Crystal, System, Method, Remark, Result
gas-phase reaction Al(CH3CH(CH2)CH3)2I → Al(CH3CH(CH2)CH3)(CH3CHCH2)I + CH3, -, r²SCAN-D4//PBE0-D3(BJ), not checked against measurements, reaction enthalpy at 298 K 282.9 kJ/mol
silicon-rich amorphous SiN:H containing 13 at.% hydrogen (modeled as Si52N56H16), "reaction Si-N + H2O → Si-OH + H-N of one molecule with one Si-N bond, at one 1.73 Å bond picked as typical, with the attacked Si bonded to 1 H, 2 N and 1 Si, and the leaving N to 3 Si at angles of 108° and 127° to the bond", r²SCAN+rVV10, the glass is a bond-switching model; the attacked bond doesn't fully break, zero-point correction to the transition-state energy (relative to the free gas and the empty glass) -0.01 eV; zero-point correction to the reaction energy (from the free gas and the empty glass) 0.12 eV
Rh(CH2CHCH2)3 + H2O2 → Rh(CH2CHCH2)2(OOH) + CH3CHCH2 (gas-phase protonolysis), -, ωB97X-D3(BJ), -, Rh-O distance (new bond in the first product) 2.04 Å; Rh-O Mayer bond order (new bond in the first product) 0.84; Hirshfeld charge on the Rh in the first product 0.42 e; H-C distance (new bond in the second product) 1.10 Å; H-C Mayer bond order (new bond in the second product) 0.96
a-SiO2 with 4.1 OH/nm², "reaction O-H* + O-HfBr3* → (O)2HfBr2* + HBr (later ligand exchange; following O-H* + HfBr4 → O-HfBr3* + HBr; the grafted Hf is bonded to one O and one OH of the surface), 1.45 nm² supercell", RPBE//r²SCAN+rVV10, r2SCAN+rVV10 missed its lab check on barriers; one patch of a glass that a learned potential made, "activation barrier 0.81 eV; reverse barrier (from the adsorbed products) 0.28 eV; overall barrier (largest rise from any state to a later one, desorption included) 0.81 eV"